Computed values

Calculations on In2SeS in P-6m2 with PET-OMat-S+D3(BJ) (machine-learned potential) yield a lowest zone-centre optic mode frequency (negative when imaginary) of 18.74 cm-1. Calculations on NbTaLi2O6 in R3 ((0001) plane strained biaxially by +2.25%, remaining dimensions unchanged) with GGA-PBE yield a computed smallest direct gap of 3.484 eV.